r2SCAN+rVV10 gives C5H5N9 (P-1) an energy spacing of the two uppermost valence bands of 0.00 eV.
r2SCAN+rVV10 gives Rb2PdBi2 (Cmcm) an energy spacing of the two uppermost valence bands of 0.00 eV.
r2SCAN+rVV10 gives Ba5Cd2As4O2 (#12) an energy spacing of the two uppermost valence bands of 0.54 eV.
r2SCAN+rVV10 gives Rb2BaCdP2 (#26) an energy spacing of the two uppermost valence bands of 0.16 eV.
r2SCAN meta-GGA predicts that CuAu-ordered GaAlAs2 (P-4m2) has an energy spacing of the two uppermost valence bands of 0.00 eV.
r2SCAN+rVV10 predicts that C16H12O (#2) has an energy spacing of the two uppermost valence bands of 0.06 eV.
r2SCAN+rVV10 predicts that CdPdH2F8 (#12) has an energy spacing of the two uppermost valence bands of 0.36 eV.
r2SCAN+rVV10 predicts that SnSbBS4 (#4) has an energy spacing of the two uppermost valence bands of 0.33 eV.